First-principles data

* triclinic FeSi4As4 in P1, As vacancy defect (Vac_As), site at 0.16 0.02 0.31, multiplicity 1, Wyckoff letter a: r2SCAN with HSE06 band edges (remark: further charges may be stable) ZPL for capture of a valence-band hole (initial charge state -1) 0.99 eV, relaxation energy E_rel (hole capture, initial charge -1) 0.15 eV, mean phonon energy of the q → q + 1 hole-capture transition with q = -1 33 meV, lower limit of the Huang-Rhys parameter for hole capture at q = -1 4.6, classical barrier for nonradiative hole capture in charge state -1 1.17 eV, emission maximum assuming radiative hole capture by a center of charge -1 0.84 eV
* CaZrGeO5 in P-1, F on O's site, site 2i at 0.28 0.37 0.6: r2SCAN with HSE06 band edges ZPL for capture of a valence-band hole (initial charge state -1) 3.38 eV, relaxation energy E_rel (hole capture, initial charge -1) 1.61 eV, mean phonon energy of the q → q + 1 hole-capture transition with q = -1 52 meV, lower limit of the Huang-Rhys parameter for hole capture at q = -1 30.7, classical barrier for nonradiative hole capture in charge state -1 0.49 eV, emission maximum assuming radiative hole capture by a center of charge -1 1.78 eV
* karrooite (MgTi2O5) in Cmcm, Ti on Mg's site: r2SCAN with HSE06 band edges (remark: further charges may be stable) ZPL for capture of a valence-band hole (initial charge state +1) 3.73 eV, relaxation energy E_rel (hole capture, initial charge +1) 0.82 eV, mean phonon energy of the q → q + 1 hole-capture transition with q = +1 82 meV, lower limit of the Huang-Rhys parameter for hole capture at q = +1 10.1, classical barrier for nonradiative hole capture in charge state +1 2.56 eV, emission maximum assuming radiative hole capture by a center of charge +1 2.90 eV
* orthorhombic HgCd2Se2S in Cmc21, Ni substitutional on Cd (Ni_Cd): r2SCAN+rVV10 with HSE06 band edges ZPL (e⁻ capture at q = +1) 0.93 eV, Franck–Condon relaxation energy on electron trapping by the +1 charge state 0.23 eV, average phonon energy for electron capture in charge state +1 21 meV, lower limit on the Huang–Rhys factor for electron capture by a center of charge +1 11.4, classical CC-diagram barrier to nonradiative electron trapping by a defect of charge +1 0.52 eV, photoluminescence peak energy for radiative recombination of a conduction-band electron with the defect in charge state +1 0.70 eV
* K2Zn(H2P2O7)2·2H2O in P-1, Zn on the K site: r2SCAN with HSE06 band edges ZPL for capture of a valence-band hole (initial charge state 0) 4.24 eV, relaxation energy E_rel (hole capture, initial charge 0) 1.94 eV, emission maximum assuming radiative hole capture by a center of charge 0 2.30 eV, FWHM at room temperature of the luminescence from hole capture by a centre of charge 0 0.88 eV
* tetragonal Sr3Sc2O6 in I4/mmm, Cl substitutional on O (Cl_O), Wyckoff position 4e at (0, 0, 0.3): r2SCAN with HSE06 band edges (remark: further charges may be stable) ZPL for capture of a valence-band hole (initial charge state 0) 3.14 eV, relaxation energy E_rel (hole capture, initial charge 0) 0.96 eV, mean phonon energy of the q → q + 1 hole-capture transition with q = 0 59 meV, lower limit of the Huang-Rhys parameter for hole capture at q = 0 16.2, classical barrier for nonradiative hole capture in charge state 0 1.25 eV, emission maximum assuming radiative hole capture by a center of charge 0 2.18 eV
* CaAl2O4 in P21/m, interstitial O: r2SCAN with HSE06 band edges (remark: further charges may be stable) ZPL for capture of a valence-band hole (initial charge state -2) 3.82 eV, relaxation energy E_rel (hole capture, initial charge -2) 1.34 eV, mean phonon energy of the q → q + 1 hole-capture transition with q = -2 64 meV, lower limit of the Huang-Rhys parameter for hole capture at q = -2 21.0, classical barrier for nonradiative hole capture in charge state -2 1.14 eV, emission maximum assuming radiative hole capture by a center of charge -2 2.48 eV
* monoclinic Ca5Si2N6 in C2/m, Si interstitial (Si_i): r2SCAN with HSE06 band edges ZPL for capture of a valence-band hole (initial charge state 0) 2.05 eV, relaxation energy E_rel (hole capture, initial charge 0) 0.64 eV, mean phonon energy of the q → q + 1 hole-capture transition with q = 0 70 meV, lower limit of the Huang-Rhys parameter for hole capture at q = 0 9.2, classical barrier for nonradiative hole capture in charge state 0 0.76 eV, emission maximum assuming radiative hole capture by a center of charge 0 1.40 eV